PaPt3 [Pm-3m]
functional: DFT (r2SCAN)
remark: the magnetic order is undecided
net magnetization: 0.26 μB per atom

SrLa3MgCoO8 [Amm2, no. 38]
functional: r2SCAN+U
net magnetization: 0.29 μB per atom

VAl4 [P21/m, no. 11]
functional: DFT (r2SCAN)
net magnetization: 0.00 μB per atom

Hf4H [P3m1]
functional: DFT (r2SCAN)
net magnetization: 0.08 μB per atom

Ca3Ag8PdV16O48 [P4, no. 75]
functional: r2SCANh
net magnetization: 0.00 μB per atom

Pb2MoO5 (dilead molybdate) [Cc, no. 9]
functional: HSE06+D3
net magnetization: 0.00 μB per atom

W8ReAl2Si6 [I4mm]
functional: DFT (r2SCAN)
net magnetization: 0.00 μB per atom

TlSiAsO6 [P312, no. 149]
functional: r2SCAN+rVV10
net magnetization: 0.00 μB per atom

Sr3ScAlN4 [Pnna]
functional: r2SCAN+rVV10
net magnetization: 0.00 μB per atom

Ca3RuO6 [R-3, no. 148]
functional: DFT (r2SCAN)
net magnetization: 0.20 μB per atom

Al3SbTe2Se [Pc]
functional: r2SCAN+rVV10
net magnetization: 0.00 μB per atom

K5SbH3I [P4mm, no. 99]
functional: r2SCAN+rVV10
net magnetization: 0.00 μB per atom